Crystal, System, Functional, Remark, E_des(product) [eV]
amorphous SiO2 slab with an areal density of 4.1 OH per nm², "etch step (*O)2SiF(OH) + HF(g) + HF(g) → (*O)SiF2(OH) + *OH + HF(g) (HF breaking the Si-O back bond, with a second HF as the proton's relay), one Si at the site coordinated before the step to F at 1.59 Å and O at 1.59, 1.61 and 1.63 Å, 1.45 nm² simulation cell", r2SCAN+rVV10, "not checked against measurements; a better way to the gas may need less; one patch of a glass that a learned potential made; one site of one small amorphous model; the reference surface relaxed to a lower form; the surface is metastable, as it has a lower form", 0.72